Task: estimate the r2SCAN+D3(BJ) result for TiMo3S6Te2 [P3m1] (+3% biaxial strain in the (0001) plane).
Answer: perpendicular strain ε$_⊥$ along the (0001) normal -1.250 %

Task: estimate the DFT (r2SCAN) result for La3CuSnSe7 [P6_3, no. 173] (biaxial ε_∥ = -1.2%, (0001) plane).
Answer: perpendicular strain ε$_⊥$ along the (0001) normal 2.113 %

Q: What does DFT (r2SCAN) give for hexagonal Ni$_3$Sn [P6$_3$/mmc] (ε$_{biax}$ = +1.6% in the (0001) plane)?
A: The perpendicular strain ε$_⊥$ along the (0001) normal is -1.173 %.

Q: What does hybrid DFT (HSE06) give for Rb2Ga2SiGe [No. 187] (biaxial ε_∥ = +1%, (0001) plane)?
A: The perpendicular strain ε$_⊥$ along the (0001) normal is -0.178 %.

Task: estimate the DFT (r2SCAN) result for trigonal Ga$_2$NAs [P3m1] (ε$_{biax}$ = -1% in the (0001) plane).
Answer: perpendicular strain ε$_⊥$ along the (0001) normal 0.473 %

Task: estimate the DFT (r2SCAN) result for delafossite silver aluminum oxide [R$\bar{3}$m] (ε$_{biax}$ = +1.6% in the (0001) plane).
Answer: perpendicular strain ε$_⊥$ along the (0001) normal -0.429 %

Q: What does DFT (r2SCAN) give for rhombohedral Ti$_3$Mo$_2$ [R$\bar{3}$m] (ε$_{biax}$ = +2% in the (0001) plane)?
A: The perpendicular strain ε$_⊥$ along the (0001) normal is -1.580 %.

Task: estimate the DFT (r2SCAN) result for rhombohedral Ca$_2$Rh$_3$As [R$\bar{3}$m] (ε$_{biax}$ = -1% in the (0001) plane).
Answer: perpendicular strain ε$_⊥$ along the (0001) normal 0.782 %

Task: estimate the DFT (PBEsol) result for GaAl4AsSb4 [R3m] (+1.5% biaxial strain in the (0001) plane).
Answer: perpendicular strain ε$_⊥$ along the (0001) normal -0.892 %

Task: estimate the hybrid DFT (HSE06) result for Sc3In2Al2N7 [R-3m] (-1% biaxial strain in the (0001) plane).
Answer: perpendicular strain ε$_⊥$ along the (0001) normal 0.399 %

Task: estimate the DFT (r2SCAN) result for NaGeCl3 [R3c] (+1.5% biaxial strain in the (0001) plane).
Answer: perpendicular strain ε$_⊥$ along the (0001) normal -1.276 %

Q: What does DFT (PBEsol) give for rhombohedral NaGdSe$_2$ [R$\bar{3}$m] (ε$_{biax}$ = -0.8% in the (0001) plane)?
A: The perpendicular strain ε$_⊥$ along the (0001) normal is 0.662 %.

Q: What does DFT (r2SCAN) give for NiAs-type magnesium selenide [P6$_3$/mmc] (ε$_{biax}$ = +2% in the (0001) plane)?
A: The perpendicular strain ε$_⊥$ along the (0001) normal is -0.706 %.

Q: What does DFT (r2SCAN) give for trigonal ordered HgSi$_{0.25}$Ge$_{0.75}$Te [P3m1] (ε$_{biax}$ = -0.75% in the (0001) plane)?
A: The perpendicular strain ε$_⊥$ along the (0001) normal is 1.064 %.

Task: estimate the r2SCAN+rVV10 result for trigonal TaMoSe$_2$Te$_2$ [P3m1] (ε$_{biax}$ = +0.8% in the (0001) plane).
Answer: perpendicular strain ε$_⊥$ along the (0001) normal -0.317 %

Task: estimate the DFT (r2SCAN) result for trigonal InCdGaF$_6$ [P312] (ε$_{biax}$ = +3.6% in the (0001) plane).
Answer: perpendicular strain ε$_⊥$ along the (0001) normal -6.452 %

Task: estimate the DFT (r2SCAN) result for rhombohedral Co$_2$PdSn$_4$ [R$\bar{3}$m] (ε$_{biax}$ = +0.75% in the (0001) plane).
Answer: perpendicular strain ε$_⊥$ along the (0001) normal -0.651 %

Q: What does DFT (PBEsol) give for rhombohedral ordered Sc$_{0.25}$In$_{0.5}$Al$_{0.25}$N [R3m] (ε$_{biax}$ = +2% in the (0001) plane)?
A: The perpendicular strain ε$_⊥$ along the (0001) normal is -0.960 %.

Task: estimate the DFT (r2SCAN) result for hexagonal ordered Mg$_{0.75}$Zn$_{0.25}$O [P$\bar{6}$m2] (ε$_{biax}$ = -0.75% in the (0001) plane).
Answer: perpendicular strain ε$_⊥$ along the (0001) normal 0.570 %

Task: estimate the hybrid DFT (HSE06) result for rhombohedral Y$_2$Sc$_3$In$_2$N$_7$ [R3m] (ε$_{biax}$ = -1.5% in the (0001) plane).
Answer: perpendicular strain ε$_⊥$ along the (0001) normal 0.741 %

Task: estimate the r2SCAN+D3(BJ) result for 1T-vanadium diselenide (ε$_{biax}$ = -0.8% in the (0001) plane).
Answer: perpendicular strain ε$_⊥$ along the (0001) normal 0.702 %

Task: estimate the DFT (r2SCAN) result for In4Al2PSb5 [P3m1] (+1.5% biaxial strain in the (0001) plane).
Answer: perpendicular strain ε$_⊥$ along the (0001) normal -0.705 %

Task: estimate the r2SCAN+D3(BJ) result for 3R-niobium disulphide [R3m] (ε$_{biax}$ = -1% in the (0001) plane).
Answer: perpendicular strain ε$_⊥$ along the (0001) normal 0.256 %

Q: What does DFT (r2SCAN) give for trigonal ordered Sc$_{0.25}$Al$_{0.75}$N [P3m1] (ε$_{biax}$ = +0.5% in the (0001) plane)?
A: The perpendicular strain ε$_⊥$ along the (0001) normal is -0.382 %.